Calculated properties

KSrP [Pnma, orthorhombic] by G0W0@r²SCAN (with r²SCAN's spin-orbit coupling added) => minimum vertical band gap from one-shot GW with spin-orbit coupling 2.60 eV, theoretical difference between the direct and fundamental band gaps (G0W0+SOC) 0.00 eV
thallium manganese chloride [Pnma, orthorhombic] by r2SCAN meta-GGA => V/N 24.9 Å³/atom
Pb3(BO3)2 [P-1] by r2SCAN meta-GGA => bulk modulus B0 24 GPa
Hf3N [P6322] by r2SCAN meta-GGA => V/N 17.4 Å³/atom
Bi6GaO12 [R-3, rhombohedral] by r2SCAN meta-GGA (remark: the magnetic order is undecided) => maximum local magnetic moment 0.13 Bohr magnetons, saturation magnetisation μ_0M_s 0.07 T, abs((N_↑ − N_↓)/(N_↑ + N_↓)) at EF 3 %, ferromagnetic stabilization energy relative to the lowest competing magnetic order 1 meV per magnetic atom
Cu2GaAlS4 [I-4] by phonons at Γ and the response to a field (r²SCAN) => zero-frequency dielectric constant ε(0) given to AMSET 8.8, effective polar phonon frequency in energy units 46 meV
Ga3AlN4 [Pm] by r²SCAN, at 300 K with vibrations => V(300 K) from r2SCAN with phonon contributions 11.22 Å³/atom
Rb2HgSnTe4 [I-42m, tetragonal], temperature: 300 by Boltzmann equation in PBEsol => PBEsol-BTE ⟨κ_lat⟩ at 300 K 0.55 W/mK, smallest principal value of the PBEsol BTE lattice thermal conductivity tensor at 300 K 0.41 W/mK, κL,max/κL,min at 300 K from the PBEsol phonon BTE 2.02, phonon ⟨Γ/ω⟩ at 300 K (PBEsol, BTE) 4.75 %, κC/(κP + κC) at T = 300 K (PBEsol phonon BTE) 14.53 %
Ca2W3O8 [Cm, monoclinic] by Boltzmann equation in r²SCAN+U => proportion of κ_lat due to intermode phonon tunnelling at 300 K (Boltzmann transport, r²SCAN+U) 1.89 %, κL,max/κL,min at 300 K from the r²SCAN+U phonon BTE 1.86, smallest principal value of the lattice thermal conductivity tensor at 300 K from the Boltzmann transport equation with r²SCAN+U 7.25 W/mK, average frequency-normalised phonon broadening at 300 K from r2SCAN+U Boltzmann transport calculations 1.11 %, average lattice thermal conductivity at 300 K from the Boltzmann transport equation with r2SCAN+U 10.63 W/mK
cadmium indium selenide [I-42m, tetragonal] by r2SCAN meta-GGA => clamped-ion dielectric permittivity ε(∞) 6.80
KInCr2O8 [R-3] by r2SCAN meta-GGA => magnetization M 0.00 μB per atom
RePt2 [Immm, orthorhombic] by r2SCAN meta-GGA => ΔHf -0.11 eV/atom
CdNpO4 [Cmmm, orthorhombic] by r²SCAN, with HSE06's ε∞ => frequency of the highest optical mode at the Γ point (LO–TO splitting included) 811 cm⁻¹, static birefringence Δn(0) 1.504
K3LiIrO4 [C2/c] by Boltzmann equation in r²SCAN => fraction of the phonon thermal conductivity carried by interband tunneling at 300 K (r2SCAN BTE) 20.23 %, average relative linewidth ⟨Γ/ω⟩ at 300 K from the r2SCAN phonon Boltzmann equation 4.39 %
Co5Os3 [Cmmm, orthorhombic] by r²SCAN+DMFT at 600 K with a fixed double counting, paramagnetic, with an assumed rate for phonons (remark: with mostly assumed scattering) => dc resistivity ρ at T = 600 K (DMFT) 26 μΩ cm, Seebeck coefficient S at T = 600 K from dynamical mean-field theory 4.2 μV/K
NdMgCu4 [F-43m, cubic] by r2SCAN meta-GGA => modulus of elasticity in shear 40 GPa, Young's modulus of elasticity 106 GPa
Sc2TiN3 [I4/mmm, tetragonal] by r²SCAN+rVV10, for the best-conducting or the mean polarisation => Epl of the lowest plasmon mode (best-conducting or average polarization) 1.59 eV
Nb3Se2 [I4/mmm, tetragonal] by r2SCAN meta-GGA => V/N 20.3 Å³/atom
BeGaON [Pca2_1, orthorhombic] by r²SCAN, harmonic => r2SCAN-calculated lowest optical vibrational frequency at Γ (minus sign for imaginary modes) 172 cm⁻¹, maximum Γ-point phonon frequency ω_max (r²SCAN, no non-analytic term correction) 870 cm⁻¹, r2SCAN minimum phonon frequency ω_min over cell-doubling modes (< 0 if imaginary) 100 cm⁻¹, largest imaginary phonon frequency (r2SCAN, given as negative, 0 if none) 0 cm⁻¹, highest r2SCAN phonon frequency 976 cm⁻¹, avg. phonon freq. (DFT, r2SCAN) 496 cm⁻¹
CaVO2 [R-3m, rhombohedral] by r²SCAN+U => lowest optic-mode frequency ω_opt,min 215 cm⁻¹
Mg3Te2Se [Cc] by DD-r²SCANH with spin-orbit coupling => theoretical E_gap 3.81 eV
MgCdZn2Te4 [I-42m, tetragonal] by DD-r²SCANH with spin-orbit coupling => theoretical E_gap 2.33 eV
(01-15)-oriented La4Te3S surface [R-3m, rhombohedral] by r²SCAN+rVV10 => work function 2.86 eV
Ca4Mg3H14 [P-62m, hexagonal] by r2SCAN meta-GGA => V/N 10.9 Å³/atom
InGeTe3 [R-3] by DFT (PBEsol) => ΔHf -0.16 eV/atom
BaAs2 [Pc, monoclinic] by an optimally tuned hybrid (PBE-based, with a spin-orbit correction) => theoretical band gap indirectness (E_dir − Eg) from the optimally tuned hybrid 0.04 eV
SrSc2O4 [Pnma] by DD-RSH-CAM with spin-orbit coupling => theoretical E_gap 6.53 eV
BaMn2O4 [P2_1/c, monoclinic] by r²SCAN+U => magnetization M 0.00 μB per atom
CdAlSbSe [I212121] by r²SCAN+rVV10 => modulus of elasticity in shear 21 GPa, Young's modulus of elasticity 56 GPa
Hg2CdTe3 [Cc, monoclinic] by r²SCAN+rVV10 => modulus of elasticity in shear 13 GPa, Young's modulus of elasticity 36 GPa
Y5SnTe4 [I4/m, tetragonal] by r2SCAN meta-GGA => crystal density 6.02 g cm⁻³, signed distance to the hull of all other phases (positive above) 4 meV per atom, cohesive energy per atom 4.76 eV/atom, density of states at the Fermi level 0.45 per eV per atom
KCu2TaSe4 [Ama2, orthorhombic] by DD-RSH-CAM with spin-orbit coupling => theoretical E_gap 3.05 eV